DFT (r2SCAN) gives NiAl (No. 221) (under uniaxial tension along [211], all other stress components relaxed) a length of the most stretched Ni–Ni bond at 0% tensile strain of 2.860 Å, a length of the most stretched Ni–Ni bond at 1% tensile strain of 2.890 Å, a length of the most stretched Ni–Ni bond at 2.5% tensile strain of 2.939 Å, a length of the most stretched Ni–Ni bond at 5% tensile strain of 3.026 Å, a length of the most stretched Ni–Ni bond at 7.5% tensile strain of 3.118 Å and a length of the most stretched Ni–Ni bond at 10% tensile strain of 3.213 Å.